Simulation summary

With PBEsol, we obtain for neutral V_{Zr} in HfO8TiZr2 in I-42m (relative to the pure elements, supercell of 24 atoms) a defect formation enthalpy ΔH_f of 16.58 eV.